First-principles data

Q: What does SCAN give for C at the P position (site 3 of 3) in Al4 In1 P3 Sb2 in Cm, #8 (1 in 9) (remark: doubtful: it includes the strain energy of another functional's geometry)?
A: The substitution energy E_sub is 2.16 eV.

Task: estimate the MACE-MPA-0 (machine-learned potential) result for Al substituting for Fe in bcc Fe in Im-3m (1 in 32).
Answer: substitution energy E_sub -0.79 eV

Q: What does GGA-PBEsol give for Zn at the Ga position (next to 8 Ga, 2 La and 2 Sc) in Ga6 La1 Sc1 in P4/mmm, #123 (1 in 24)?
A: The substitution energy E_sub is 0.37 eV.

Task: estimate the r2SCAN+D3(BJ)-ATM result for F at the O position (site 2 of 4) in O8 Sn1 Ti3 in P2, #3 (1 in 32) (remark: doubtful: it includes the strain energy of another functional's geometry).
Answer: substitution energy E_sub -0.19 eV

Q: What does HSE give for F substituting for O (next to 1 Ti and 2 V) in TiVO4 in I41md (1 in 24) (remark: doubtful: it includes the strain energy of another functional's geometry)?
A: The substitution energy E_sub is -1.89 eV.

Q: What does GGA-PBEsol give for La at the Nb position in Nb3 S4 in P6_3/m, #176 (1 in 12)?
A: The substitution energy E_sub is -0.12 eV.

Q: What does r2SCAN+rVV10 give for Hf substituting for Zr in ZrTi2NiSi4 in Pm (1 in 4)?
A: The substitution energy E_sub is 0.23 eV.

Task: estimate the TM result for Bi at the Ge position (site 2 of 3) in Ge4 Ir1 in P3_121, #152 (1 in 24) (remark: doubtful: it includes the strain energy of another functional's geometry).
Answer: substitution energy E_sub 0.77 eV

Task: estimate the AM05 result for C substituting for O (5-fold site) in YAlO3 in Pnma (1 in 24) (remark: doubtful: it includes the strain energy of another functional's geometry).
Answer: substitution energy E_sub 9.51 eV

Q: What does mBEEF give for Co at the Fe position in Fe4 Nb1 Ti1 in F-43m, #216 (1 in 16) (remark: doubtful: it includes the strain energy of another functional's geometry)?
A: The substitution energy E_sub is -0.11 eV.

Q: What does PET-MAD-S 1.6+D3(BJ) (machine-learned potential) give for Bi at the Te position in Ag3 Te4 V1 in P-43m, #215 (1 in 16)?
A: The substitution energy E_sub is 1.33 eV.

Task: estimate the SOGGA result for Nb at the vanadium position in O7 P2 V1 in P2_1, #4 (1 in 4) (remark: doubtful: it includes the strain energy of another functional's geometry).
Answer: substitution energy E_sub -1.78 eV

Q: What does LDA give for Ru at the Ir position in Fe1 Ga1 Ir1 Ti1 in F-43m, #216 (1 in 8) (remark: doubtful: it includes the strain energy of another functional's geometry)?
A: The substitution energy E_sub is 0.43 eV.

Q: What does r2SCAN+D4 give for Ga at the Cd position in Cd2 O5 Zn3 in Imm2, #44 (1 in 6)?
A: The substitution energy E_sub is -1.60 eV.

Task: estimate the optB88-vdW result for Pd at the Ir position (13-fold site) in B1 Ir6 Ti2 in P4/mmm, #123 (1 in 24) (remark: doubtful: it includes the strain energy of another functional's geometry).
Answer: substitution energy E_sub 0.38 eV

Q: What does PET-OMat-S (machine-learned potential) give for Zn at the Ga position in Ag3 Ga2 Sc2 in C2/m, #12 (1 in 8)?
A: The substitution energy E_sub is 0.26 eV.